Computed values

[r2SCAN+rVV10] Hf0.5Zr0.5O2 with the monoclinic P21/c structure and dual cation substitution by Y (6.25%) and W (3.12%), σ = 0, single SQS configuration, Zr15Hf14Y2WO64: mean Bader charge of Y = 2.24 e, mean Bader charge of Hf = 2.72 e, mean Bader charge of Zr = 2.68 e, mean Bader charge of W = 3.13 e, mean Bader charge of O = -1.34 e
[r2SCAN+rVV10] HfO2 with the monoclinic P21/c structure and dual cation substitution by Y (6.25%) and W (3.12%), σ = 0, single SQS configuration, Hf29Y2WO64: mean Bader charge of Y = 2.24 e, mean Bader charge of Hf = 2.72 e, mean Bader charge of W = 3.13 e, mean Bader charge of O = -1.35 e
[r2SCAN+rVV10] polar orthorhombic (Pca21) HfO2 with Y on 12.5% of the cation sites and Mo on 6.25% of the cation sites, σ = 0, single SQS configuration, Hf26Y4Mo2O64: mean Bader charge of Y = 2.25 e, mean Bader charge of Hf = 2.73 e, mean Bader charge of Mo = 2.84 e, mean Bader charge of O = -1.34 e
[r2SCAN+rVV10] polar orthorhombic (Pca21) Hf0.5Zr0.5O2 with Y on 12.5% of the cation sites and compensating vacancies on 3.12% of the O sites, clamped to the polar phase's (111) plane at -2% biaxial strain, in its own lowest orientation, one quasi-random Hf14Zr14Y4O62 cell: mean Bader charge of Y = 2.24 e, mean Bader charge of Hf = 2.72 e, mean Bader charge of Zr = 2.68 e, mean Bader charge of O = -1.36 e